Calculated properties

LAK run on ordered Ag₂GeS₂Te₀.₅Se₀.₅ [Cm, no. 8] finished: calculated bandgap = 1.10 eV
AM05 run on Sc₄In₃Te [Cmmm, no. 65], at the lattice parameters of Sc₄Bi₃Te finished: calculated bandgap = 0.00 eV
TM run on CaRhFeP₂ [I4̄m2, no. 119] finished: calculated bandgap = 0.00 eV
HSE06 run on Fe₃Au₈ [C2/m, no. 12], at the lattice parameters of Fe₃Pd₈ finished: calculated bandgap = 0.00 eV
r²SCAN-L run on ordered Si₀.₅Ge₀.₂₅Sn₀.₂₅ [P2/m, no. 10], +1% (010) biaxial strain finished: calculated bandgap = 0.00 eV
DSH run on ScSeF [C2/m, no. 12], at the lattice parameters of InSeF finished: calculated bandgap = 3.90 eV
SG4 run on La₄Ir₃Zn [Pmm2, no. 25], +4.5% axial strain in the [100] direction finished: calculated bandgap = 0.00 eV
r²SCAN+D3(BJ) run on ordered Al₀.₂₅Ga₀.₇₅Te₀.₇₅Se₀.₂₅ [Cm, no. 8], ε_biax = +1% in the (001) plane, all other strains zero finished: calculated bandgap = 0.93 eV